Computed values

Compound  Space group  Case  Method  Result
monoclinic Pd2Ni2SnGe  C2/m, No. 12  -  r²SCAN  electronic density of states near the Fermi level (within about 0.4 eV) 0.268 states/eV per atom
trigonal Co3AgCu4In4  P3m1, No. 156  -  GGA-PBEsol  electronic density of states near the Fermi level (within about 0.4 eV) 0.846 states/eV per atom; DOS spin polarization near EF -39.29 %; highest spin moment of any atom 1.135 μB
Sc2IrCrO8  Cmmm  -  r²SCAN  electronic density of states near the Fermi level (within about 0.4 eV) 0.324 states/eV per atom; DOS spin polarization near EF 59.61 %; highest spin moment of any atom 1.728 μB
rhombohedral Nb3Si4C7  R3m, No. 160  -  GGA-PBEsol  electronic density of states near the Fermi level (within about 0.4 eV) 0.369 states/eV per atom
monoclinic HfZr2TaSe8  P2/m, No. 10  uniaxial strain ∥ [100]: +2.4%  rev-vdW-DF2  electronic density of states near the Fermi level (within about 0.4 eV) 0.327 states/eV per atom; strain-induced change in total energy 4.609 meV atom⁻¹; uniaxial tensile stress (negative in compression) 2.570 GPa
orthorhombic SnSi6C3Ge4  Imm2, No. 44  -  r²SCAN  electronic density of states near the Fermi level (within about 0.4 eV) 0.118 states/eV per atom
hexagonal HfZrCu2Ga2  P-6m2, No. 187  uniaxial strain ∥ [0001]: -0.5%  BEEF-vdW  electronic density of states near the Fermi level (within about 0.4 eV) 0.684 states/eV per atom; strain-induced change in total energy 0.074 meV atom⁻¹; uniaxial tensile stress (negative in compression) -0.431 GPa
Cr3NiP4  Pm  -  GGA-PBEsol  electronic density of states near the Fermi level (within about 0.4 eV) 0.697 states/eV per atom; DOS spin polarization near EF -5.08 %; highest spin moment of any atom 0.885 μB